First-principles data

Within MS-PBEl, CuSbSnTe (space group R3m) is found to have a density of electronic states g(E) within roughly 0.2 eV on either side of the Fermi level of 0.144 states/eV per atom.
Mg6SSe5 (space group P-62m) was studied in PET-OMAD-S (machine-learned potential), where its formation energy equals -1.29 eV per atom.